DFT (PBE) run on titania (space group #225), on the lattice of ZrO2 (remark: without LO-TO splitting) finished: highest zone-center phonon frequency = 427 cm-1; vs expt.: unstrained TiO2 (rutile, P42/mnm): highest zone-centre phonon = 826 cm⁻¹ (B2g, highest Raman-active mode)